First-principles data

Task: estimate the r²SCAN on r²SCAN+rVV10 geometries result for the reaction Si-Si + HF → Si-F + H-Si of one molecule with one Si-Si bond in amorphous hydrogenated silicon with 10 at.% hydrogen content (simulated as H12Si108) (lowest found in a search over such bonds) (remark: barely checked against measurements; a learned potential made the glass; some cells of the glass have a lower form; probably about 0.2 eV too low, to judge by coupled cluster on molecules).
Answer: transition-state energy (relative to the free gas and the empty glass) 0.37 eV

Task: estimate the LC-ωPBE-D3(BJ)/SMD//B3LYP-D4 result for the Si-N cleavage reaction in silicon nitride wet etching by aqueous HF2⁻ (model cluster Si(NH2)2F-NHSiH3) (1 further explicit water, etchant at 1 mol/L, associative path) (remark: this method missed its lab check; probably overstates the barrier, as another protonated group would leave first; with so few waters the separated reactants lie too high, so the etchant seems too reactive; ωB97M-V's Si-N barriers are far below those from measured etch rates).
Answer: Gibbs energy barrier at 25 °C (largest rise from the reactants or any minimum reached first) 49.7 kJ/mol and log10 of the Eyring rate per bond in s⁻¹ (25 °C, 1 mol/L of etchant) 4.1